DFT results

orthorhombic scandium oxyfluoride (ScOF) in Pmmn
functional: DFT (LDA)
calculated energy band gap: 4.5 eV

tetragonal Ta$_{5}$Mn$_{4}$Fe in P4/mmm
functional: WC
total magnetic moment per atom: 0.1 μ_B/atom

Ta6C in P-31m
functional: DFT-PBEsol
ΔH$_{f}$: -0.1 eV atom⁻¹

orthorhombic TaMo$_{3}$Pt$_{2}$Co$_{2}$ in Fmm2
functional: optB88-vdW
remark: doubtful: it includes the strain energy of another functional's geometry
ΔH$_{f}$: -0.2 eV atom⁻¹

monoclinic FeCoPd$_{4}$Si$_{10}$ in C2/m
functional: PET-OMat-S (machine-learned potential)
bulk elastic modulus: 142 GPa

triclinic Cs$_{2}$KPb$_{2}$Cl$_{8}$ in P-1
functional: DFT-PBEsol
volume per atom: 45 A^3/atom

MnPt6In in P4/mmm, +3.6% shear strain between [110] and [001]
functional: PBEsol+DMFT
calculated energy band gap: 0.0 eV

monoclinic C$_{3}$H$_{9}$ClGe in P2$_{1}$/m, fixed C$_{3}$H$_{9}$ClSi cell
functional: HSE06+D3
calculated energy band gap: 6.9 eV